First-principles data

rhombohedral Mg2Zn3S4Se (R3m); DFT (PBE); volume per atom 21.9 Å³/atom
trigonal YNbTe2 (P-3m1); DFT (PBE); ΔE_f -0.67 eV atom⁻¹